First-principles data

BaZnBO3F in P-6, neutral vacancy on the F sublattice (V_F), 28-atom cell by PBE+rVV10L+U → cell spin magnetic moment 0.999 Bohr magnetons, highest spin magnetic moment among all atomic sites 0.096 Bohr magnetons
ZrOs2(10-10) slab in P63/mmc, 13.4 Å film by DFT (r2SCAN) → E_vac − EF 3.94 eV
ordered Sc0.6Al0.4N in Immm by DFT (PBE) (remark: doubtful) → conduction-band effective mass 0.37 m₀
InGa3AlAs5 in P1, neutral Ga-on-As antisite (next to 1 Al, 2 Ga and 1 In), 30-atom cell by DFT (LDA) → cell spin magnetic moment 0.000 Bohr magnetons, highest spin magnetic moment among all atomic sites 0.000 Bohr magnetons
Ta3Mo3N4 in P4mm, (110) surface, 4.3 Å film by DFT (PBEsol) → E_vac − EF 3.64 eV
TiW2 in P-3m1 by DFT (PBEsol) → DOS near EF (about ±0.2 eV) 1.045 states/eV per atom, average Fermi velocity 3.773 10⁵ m/s
Cu in Fm-3m by revPBE → Hill-averaged Poisson ratio 0.348, longitudinal wave velocity of the polycrystalline aggregate 4.642 km s⁻¹, polycrystalline transverse sound velocity 2.244 km s⁻¹, elastic Debye temperature θD 325.7 K; vs measured: Poisson's ratio = 0.34 (isotropic), longitudinal speed of sound = 4.7 km/s (polycrystal, 293 K), transverse speed of sound = 2.27 km/s (298 K), Debye temperature = 310 K (fcc, approximate, temperature dependent)
GeSi11 in P3m1, Bi substitutional on Ge (Bi_Ge), 1 in 4 by GFN1-xTB (tight binding) → calculated electronic gap between occupied and empty levels 0.000 eV